Computed values

orthorhombic Ag2CuNi (Cmm2, #35), periodic 2/2 multilayer by PBEsol -> mean nearest-neighbour (NN) distance of nickel for a coordination number of 11 2.599 Å
orthorhombic WAs (Pnma, #62) by rSCAN -> electronic density of states near the Fermi level (within about 0.4 eV) 0.483 states/eV per atom
LaFI2, isolated sheet, 180°-twisted bilayer, I-on-F stacking by r2SCAN -> computed bandgap energy 3.1 eV
hexagonal Hf2Zr2C2SeS (P-6m2, #187), periodic 1/1 multilayer by PET-OMAD-S (machine-learned potential) -> mean atomic volume 15 Å^3/atom
Fe3Al (Fm-3m) by AM05 -> electronic density of states near the Fermi level (within about 0.4 eV) 1.039 states/eV per atom, spin polarisation near the Fermi level -20.17 %, largest local spin magnetic moment μ_spin 2.328 μB; vs measured: ordered moment 2.14 μB (ordered bcc, for Fe, Fe site with eight Fe neighbours)
tetragonal Na2SrCaSb2 (P-4m2, #115), periodic 4/4 multilayer by vdW-DF -> computed bandgap energy 1.8 eV
orthorhombic MgCdZn2Se4 (Pmm2, #25) by r2SCAN -> heat of formation -1.0 eV per atom
orthorhombic Ru4SiGe (Pmc21, #26), periodic 1/1 multilayer by MS-PBEl -> electronic density of states near the Fermi level (within about 0.4 eV) 0.781 states/eV per atom
orthorhombic Sc3Ru2Co (Cmmm, #65) by HSE06 (remark: doubtful: it includes the strain energy of another functional's geometry) -> heat of formation -0.5 eV per atom
trigonal NaAgCdSeS (P3m1, #156), periodic 1/1 multilayer by PBEsol -> elastic stiffness constant C44 9.71 GPa, max. Γ phonon freq. (computed cell) 196.7 cm-1, Poisson's ratio (Voigt–Reuss–Hill average) 0.338, polycrystalline longitudinal elastic wave velocity v_l 3.183 km s⁻¹, v_t (polycrystal) 1.573 km s⁻¹, Debye temperature from elastic constants 187.0 K
tetragonal NiPdAl (P4/mbm, #127), periodic 1/1 multilayer by PBEsol+DMFT -> largest persistent d-electron local moment in the paramagnet 0.123 μB, largest instantaneous d-shell moment m_inst 0.972 μB, mass enhancement factor 1.395
orthorhombic HfBiSb (Pma2, #28), periodic 2/2 multilayer by PBEsol -> bulk modulus B 87 GPa
orthorhombic Ir2Rh4Al3Ga3 (Pmmm, #47), periodic 1/1 multilayer by PET-OMat-S (machine-learned potential) -> arithmetic mean of the Voigt and Reuss shear moduli 74.27 GPa, Young's modulus E in the Hill approximation 197.6 GPa, Poisson's ratio (Voigt–Reuss–Hill average) 0.331, polycrystalline longitudinal elastic wave velocity v_l 5.196 km s⁻¹, v_t (polycrystal) 2.614 km s⁻¹, Debye temperature from elastic constants 363.6 K
NdPt2SiGe (I4mm), 1 + 1 superlattice by mBEEF (remark: doubtful: the cell isn't fully relaxed) -> mean atomic volume 18 Å^3/atom
cubic Zr3AlC (Pm-3m, #221) by PBEsol -> mean atomic volume 18 Å^3/atom
monoclinic K2InGaS4 (C2, #5), periodic 1/1 multilayer by HSE06 -> computed bandgap energy 3.7 eV
orthorhombic TiSeS (Imma, #74), periodic 1/1 multilayer by GFN1-xTB (tight binding) (remark: doubtful: it relaxed to a cell whose proportions differ from the given one's by over 8%) -> mean atomic volume 20 Å^3/atom
ScInN2 (P-4m2), 1 + 1 superlattice by LDA -> bulk modulus B 151 GPa
LuScMn2Ru2Si2Ge2 (C222), 1 + 1 superlattice by r2SCAN -> net magnetization 0.6 μ_B/atom
2H-silicon carbide by r²SCAN+D3(BJ) -> computed bandgap energy 2.6 eV; vs measured: band gap 3.3 eV (2H, indirect)
tetragonal Rb2TiCl5 (P4/mmm, #123) by r2SCAN -> net magnetization 0.1 μ_B/atom
Hf2SiGeO8 (P2/c), 2 + 2 superlattice by r2SCAN -> heat of formation -3.2 eV per atom
rhombohedral SrNi3 (R-3m, #166) by PET-OMat-S (machine-learned potential) -> bulk modulus B 73 GPa
orthorhombic Co2Cu3Pd3 (Pmmn, #59), periodic 2/2 multilayer by PBEsol+DMFT -> largest persistent d-electron local moment in the paramagnet 1.867 μB, largest instantaneous d-shell moment m_inst 1.966 μB
orthorhombic CoNiCu2 (Imm2, #44) by PBEsol -> lattice parameter a 2.456 Å, lattice parameter b 8.269 Å, lattice parameter c 4.281 Å, mass density 9.348 g cm⁻³, average nearest-neighbor distance 2.456 Å, mean nearest-neighbour (NN) distance of copper for a coordination number of 12 2.487 Å
Li2Nb2FeRuPb2 (P-4m2), 1 + 1 superlattice by PBEsol -> computed bandgap energy 0.5 eV
monoclinic In3GaSe2S2 (Pm, #6) by r2SCAN -> computed bandgap energy 1.2 eV
cubic aluminum monoselenide (Fm-3m, #225) by r2SCAN -> heat of formation -0.4 eV per atom
Hf2GaC (R-3m) by RPA@r²SCAN -> heat of formation -0.8 eV per atom
tetragonal U2BiSbTe2 (P-4m2, #115), periodic 1/1 multilayer by r2SCAN -> electronic density of states near the Fermi level (within about 0.4 eV) 0.945 states/eV per atom, spin polarisation near the Fermi level 83.65 %, largest local spin magnetic moment μ_spin 2.689 μB
tetragonal LaVN2 (P4/mmm, #123) by HSE06 -> mean atomic volume 13 Å^3/atom
cubic TiRhCu4 (F-43m, #216) by HSE06 -> polycrystalline longitudinal elastic wave velocity v_l 4.828 km s⁻¹, v_t (polycrystal) 1.811 km s⁻¹, Debye temperature from elastic constants 262.4 K